Computed values

compound	space group	theory	result
Y12Fe6Sb	Im-3	r²SCAN	dNN(Fe–Fe) 2.17 Å; Y–Fe nearest-neighbor distance 2.76 Å; Y–Sb nearest-neighbor distance 3.51 Å
monoclinic Ac₂ErRb₃Se₆	C2/m, #12	r2SCAN+rVV10	Er–Se nearest-neighbor distance 2.89 Å; Ac–Se nearest-neighbor distance 3.11 Å; Rb–Se nearest-neighbor distance 3.41 Å